DFT results

DFT (PBE) gives matlockite (PbFCl) (P4/nmm) (at 2 GPa) (remark: doubtful) a hole conductivity effective mass (directional harmonic mean) of 0.953 mₑ.